First-principles data

CaThAsI3 [P21/m] was studied in r²SCAN+rVV10, where its enthalpy of formation equals -1.56 eV/atom.
When Ca(N3)2 (Fddd) is measured, the density is 2.2 g/cm³. Within r2SCAN, orthorhombic Ca(N<sub>3</sub>)<sub>2</sub> [Fddd] is found to have a density ρ of 2.24 g/cm³, a ΔE vs. competing phases of 76 meV/atom and an E<sub>coh</sub> of 4.60 eV/atom.
Within HSE06+D3, orthorhombic SiAs<sub>2</sub> [Pbam] is found to have a computed band-gap energy of 1.10 eV.
Within r²SCAN+rVV10, tetragonal AcPtSi [P4/nmm] is found to have a density ρ of 10.59 g/cm³, a ΔE vs. competing phases of 304 meV/atom, an E<sub>coh</sub> of 5.79 eV/atom and a density of states at the Fermi energy of 0.68 per eV per atom.
Within r2SCAN, Pb5Zn2F14 [Cmce] is found to have an enthalpy of formation of -2.56 eV/atom.
tetragonal KCo<sub>2</sub>P<sub>2</sub> [I4/mmm] was studied in r2SCAN, where its computed band-gap energy equals 0.00 eV.
The (100) surface of CsCl-type IrGa [Pm-3m] was studied in r2SCAN, where its surface energy σ equals 1.42 J m⁻².
Within the study of doping limits (r²SCAN+rVV10, against HSE06's band edges), LaCuS2 [R-3m] is found to have a p-type pinning energy relative to the VBM of 1.22 eV and a depth of the n-type pinning level below the bottom of the conduction band of 1.61 eV.